Calculated properties

r²SCAN+rVV10 predicts that Sb_6 on a bare (110)-oriented rutile TiO₂ substrate (lowest-energy 3D or upright configuration) (remark: depends on the slab's thickness) has a shortest Sb-Sb bond length in the cluster of 2.80 Å, a shortest interatomic distance to O in the surface of 2.09 Å, a cluster charge by Bader (QTAIM) partitioning of 0.54 e, a ms of the cluster (Hirshfeld, net) of 0.0 μ_B and an adhesion energy from a single-point free-cluster reference at the supported geometry (positive if bound) of 2.62 eV.

r²SCAN+rVV10 gives the Sb_3 cluster on Ru(0001) with a 1/4 ML (2×2) O overlayer in hcp hollow sites (lowest-energy 3D or upright configuration) (remark: the slab's magnetism may be an artefact) a shortest Sb-Sb bond length in the cluster of 2.74 Å, a shortest interatomic distance to Ru in the surface of 2.58 Å, a cluster charge by Bader (QTAIM) partitioning of 0.57 e, a ms of the cluster (Hirshfeld, net) of 0.0 μ_B and an adhesion energy from a single-point free-cluster reference at the supported geometry (positive if bound) of 4.94 eV.